DFT results

rutile cell of 12 TiO$_{2}$ formula units in which 4 Mg and 8 Ta occupy Ti sites, lowest-energy config. found, stress = 0, SG P42/mnm, ideal rutile axes a ≤ b by r2SCAN+rVV10 (remark: this method missed its lab check; undoped rutile TiO2 comes out much too soft) -> soft-mode frequency along a 221 cm-1, soft-mode frequency along b 221 cm-1, soft-mode frequency along c 292 cm-1, soft-mode share of the ionic permittivity along a 0.74, soft-mode share of the ionic permittivity along b 0.74, soft-mode share of the ionic permittivity along c 0.92
amorphous SiO2 with 4.1 OH per nm², reaction O-H* + Ir(acac)3 → O-Ir(acac)2* + Hacac (Ir(acac)3 = tris(acetylacetonato)iridium) at a full inhibitor layer of (dimethylamino)trimethylsilane (bound by SiMe3(NMe2) + H* → SiC3H9* + C2H7N; 2.8 per nm²), less one molecule per cell,, 1.45 nm² cell by optB88-vdW//r2SCAN+rVV10 (remark: not checked against measurements; from a constrained structure, not a true saddle; one patch of a glass that a learned potential made; the slab has a lower form; the top may be a constrained point on the way into the layer) -> transition-state energy (relative to the separated reactants) 0.80 eV
H-Ge(100) surface (2×1, 1 H on each dimer atom), etch step (*Ge)2(*GeH)GeF + HF(g) + H2O(g) → (*Ge)2GeF2 + *GeH2 + H2O(g) (HF breaking the Ge-Ge dimer bond, with H2O as the proton's relay), 1.28 nm² surface cell by HSE06-D3(BJ)//r2SCAN+rVV10 with a ωB97M-V cluster correction (remark: not checked against measurements) -> co-adsorption energy of both molecules before reaction (negative if bound) -0.86 eV, reaction energy (from the separated reactants to the separated products) -0.65 eV, reaction energy (from the separated reactants to the adsorbed products, before desorption) -0.96 eV, desorption energy of the gaseous product 0.31 eV
H$_{3}$PO$_{4}$-promoted Si–O bond cleavage by water in the gallium silicate cluster Si(OH)$_{3}$-OGa(OH)$_{2}$(H$_{2}$O) in aqueous solution, 3 additional explicit water molecules, 1 M etchant, associative mechanism by ωB97M-V/SMD//B3LYP-D4 (remark: this method missed its lab check; includes the metal's uptake of water; the metal may hold too few waters; forms with a further bridge, which can be much lower, were left out) -> Gibbs energy of the reactant complex relative to the separated reactants (25 °C) -19.3 kJ/mol, Gibbs energy of the first intermediate relative to the separated reactants (adduct, 25 °C) 45.2 kJ/mol, Gibbs energy of the second transition state relative to the separated reactants (2 H transfers, 25 °C) 51.3 kJ/mol, Gibbs energy of the second intermediate relative to the separated reactants (adduct, 25 °C) 45.2 kJ/mol, Gibbs energy of the third transition state relative to the separated reactants (2 H transfers, 25 °C) 51.0 kJ/mol, Gibbs energy of the third intermediate relative to the separated reactants (adduct, 25 °C) 49.4 kJ/mol
non-crystalline InGaZnO$_{4}$, O atom (bonded to 3 In; 3.17 Å from the defect) at an O vacancy holding two H (charge +2; as one H on metal and a hydroxyl; the missing O was bonded to 2 In and 1 Ga; nearest metals Ga at 1.8 Å, In at 2.1 Å, In at 3.0 Å, Ga at 3.7 Å and Ga at 3.7 Å) by r2SCAN meta-GGA (remark: such values missed their lab check; a learned potential made the glass; the sign means little, as η is near 1) -> quadrupole coupling C_Q of ¹⁷O 4.18 MHz, field-gradient asymmetry η 0.95
O-covered TiN(111) (1 ML O in the sites the next N layer would occupy), 1/3 of the O carrying H, reaction OH* + BuSH → SBu* + H2O (BuSH = butanethiol), surface cell area 0.93 nm², p = 10 Pa by transition-state theory on r2SCAN+rVV10 (remark: this method missed its lab check on sticking probabilities) -> Arrhenius activation energy of the reaction from the adsorbed state (250 °C) 3.00 eV, log10 of the prefactor of the reaction from the adsorbed state in s⁻¹ (250 °C) 12.2, log10 of the rate constant of the reaction from the adsorbed state in s⁻¹ (250 °C) -16.8, log10 of the reverse rate constant in s⁻¹ (250 °C) -9.1, log10 of the reaction probability per collision (250 °C) -27.1
β-Si$_{3}$N$_{4}$(0001) surface terminated with 6.0 OH nm⁻² and 6.0 NH nm⁻², reaction N-H* + Ru(EtCp)(NC4H4) → N-Ru(EtCp)* + pyrrole (Ru(EtCp)(NC4H4) = (ethylcyclopentadienyl)(pyrrolyl)ruthenium), 1.50 nm² supercell by rev-vdW-DF2//r2SCAN+rVV10 (remark: not checked against measurements; other bonds change too; the slab has a lower form) -> reaction energy (from the separated reactants to the adsorbed products) 0.39 eV, reaction energy (from the separated reactants to the separated products) 1.12 eV, desorption energy of the gaseous product 0.72 eV
CNH$_{2}$* → NH$_{2}$* + C* on Si-terminated NbSi$_{2}$(10$\bar{1}$2) by harmonic transition-state theory on r2SCAN+rVV10//rev-vdW-DF2 (remark: the same calculation in rev-vdW-DF2 missed its lab check on barriers) -> log10 of the backward rate constant in s⁻¹ (300 °C, per site at unit coverages) -4.0
the reaction Rh(cyclo[C(CHCH3)CHCHCHCH])(chd)* → Rh(chd)* + cyclo[C(CHCH3)CHCHCHCH]* on Rh(111), chd: 1,3-cyclohexadiene by rev-vdW-DF2 (remark: the barrier may be far too high, as the path may not begin at the reactant's lowest pose; the saddle is mainly another motion than the bond's breaking) -> Rh-C distance in the transition state (breaking bond) 2.20 Å, magnitude of the transition state's imaginary frequency (rigid slab) 94 cm-1, net Bader charge on the adsorbate in the transition state -0.26 e, zero-point correction to the forward barrier -0.09 eV
amorphous 1:1:2 indium-gallium-zinc oxide, Zn atom (bonded to 4 O; 3.73 Å from the defect) at an O vacancy holding two H (charge +2; as one H on metal and a hydroxyl; the missing O was bonded to 3 In and 1 Zn; nearest metals Zn at 1.9 Å, In at 2.0 Å, In at 2.3 Å, In at 2.9 Å and Zn at 3.7 Å) by r2SCAN meta-GGA (remark: not checked against measurements; a learned potential made the glass; without the cell's charged background, about 0.2 eV higher per unit of positive charge; with the core hole its sign may differ) -> initial-state Zn 1s binding-energy shift (relative to its element's mean in the defect-free film) 0.80 eV, initial-state Zn 1s binding-energy shift (relative to the same atom without the defect) 0.01 eV
hydroxylated m-HfO$_{2}$($\bar{1}$11) with 2.3 terminal and 2.3 bridging OH groups per nm², band of the rock of CH3 bonded to Si (the highest in wavenumber of 3 such; 3 modes per cell) at the reacting site after the step O-H* + SiMe3Cl → O-SiMe3* + HCl, cell area 1.3 nm² by rev-vdW-DF2 (remark: such values missed their lab check in r2SCAN+rVV10; the product may have lower forms) -> harmonic wavenumber (intensity-weighted mean) 835 cm-1
Li + Ti system (two neutral atoms in free space), lowest-lying electronic state obtained by scalar-relativistic r2SCAN -> highest occupied orbital energy (0.07 Å apart) -3.44 eV, highest occupied orbital energy (0.1 Å apart) -3.75 eV, highest occupied orbital energy (0.125 Å apart) -3.19 eV, highest occupied orbital energy (0.15 Å apart) -3.73 eV, highest occupied orbital energy (0.2 Å apart) -3.96 eV, highest occupied orbital energy (0.25 Å apart) -3.89 eV
the reaction Ni(Cp)* → Ni* + (Cp)* on Si-terminated NiSi2(111) by rev-vdW-DF2 -> Ni-C distance in the transition state (breaking bond) 2.39 Å, magnitude of the transition state's imaginary frequency (rigid slab) 97 cm-1, net Bader charge on the adsorbate in the transition state -0.45 e, zero-point correction to the forward barrier -0.04 eV
gaseous RuF2⁺, quartet, cation of: ruthenium difluoride by PBE0-D3(BJ)//ωB97X-D3(BJ) (remark: the doublet is spin-contaminated, so the true gap may differ much) -> electronic energy of the doublet relative to the quartet 0.45 eV
(111) face of bare copper, ordered monolayer of the alkyne C8H6 (R-C≡CH → RCC* + ½ H2, R = phenyl), molecular coverage 3.64 nm⁻², 1 per periodic cell by rev-vdW-DF2 (remark: this kind of calculation missed its lab check) -> monolayer thickness (from the uncoated surface's top atom to the molecules', not counting H) 5.6 Å
B-Nb$_{2}$O$_{5}$, Si-on-Nb substitution (Si$_{Nb}$), chemical potentials referenced to the elemental phases by r2SCAN with HSE06 band edges (remark: not checked against measurements) -> formation energy with Fermi level in mid gap 3.01 eV, most stable charge with Fermi level in mid gap -1 e
the gas-phase oxidative addition Ru(PhEt) + SiH2Cl2 → Ru(SiH2Cl)(PhEt)Cl, PhEt: ethylbenzene by PW6B95-D3(BJ)//ωB97X-D3(BJ) (ωB97X-V for some structures) (remark: the same calculation in ωB97M-V missed its lab check on transition metals' reaction enthalpies) -> reaction enthalpy at 298 K -210.7 kJ/mol
RuF on O-precovered Ru(0001) (11.8 O/nm²), surface cell area 1.02 nm² by rev-vdW-DF2 (remark: this method missed its lab check on clean surfaces) -> formation energy (against Ru(s), HF(g) and H2(g)) 1.37 eV, change in adsorption energy from the clean surface (positive if weaker) 1.12 eV
gaseous MoBr(CO)3⁺, triplet, cation of: bromotricarbonylmolybdenum by PBE0-D3(BJ)//ωB97X-D3(BJ) (remark: the singlet is spin-contaminated, so the true gap is probably about twice this) -> electronic energy of the singlet relative to the triplet 0.21 eV
N-substituted Ge (Fd-3m, dopant site fraction 3.12%, dopant density 1.4×10²¹ cm⁻³), non-SOC calculation, ordered array of neutral impurities, host at its undoped r2SCAN lattice constants, conduction band edge defined at L by HSE06 on r2SCAN geometries (remark: not checked against measurements; its carriers are neither clearly free nor bound; the conduction band edge is ill-defined) -> shift on doping of the lowest level into which the conduction band edge splits -1.036 eV, spectral weight of the lowest level into which the conduction band edge splits 17 %, shift on doping of the second-lowest level into which the conduction band edge splits -0.094 eV, spectral weight of the second-lowest level into which the conduction band edge splits 68 %
WSi$_{2}$ in I4/mmm, In interstitial (In$_{i}$) by optB86b-vdW on r2SCAN geometries (remark: not checked against measurements; may not be converged with the cell's size; a lower, disordered structure isn't counted; it pushes an atom of Si off its site) -> solution energy (against bulk In) 8.03 eV
gaseous SnF2(OH)2, name: difluorodihydroxotin by ωB97X-D3(BJ) -> zero-point energy 0.832 eV, lowest harmonic wavenumber 111 cm-1, highest harmonic wavenumber 3880 cm-1
porous OSG (SiCOH) with CH3/Si = 2/3 (Si$_{27}$C$_{18}$O$_{45}$H$_{54}$ cell), reaction Si-O + HF → Si-F + H-O of one molecule with one Si-O bond, for one 1.64 Å Si–O bond selected for low transition-state energy, attacked Si coordinated by 3 O and 1 C, leaving O by 2 Si, Si–O–Si angle 128° by PBE0-D3(BJ) on r2SCAN+rVV10 geometries (remark: the glass is a bond-switching model) -> calculated gap of the cell at Γ (before the molecule comes) 7.82 eV, calculated gap of the cell at Γ (with the molecule beside it, before it reacts) 7.71 eV, calculated gap of the cell at Γ (at the transition state) 7.76 eV, calculated gap of the cell at Γ (in the product) 7.75 eV
CuAu-ordered GaAlAs2 in P-4m2, Be on Ga's site, an ordered alloy, with the pure elements as reservoirs by r2SCAN with HSE06 band edges (remark: not checked against measurements) -> formation energy with Fermi level in mid gap 0.40 eV, most stable charge with Fermi level in mid gap -1 e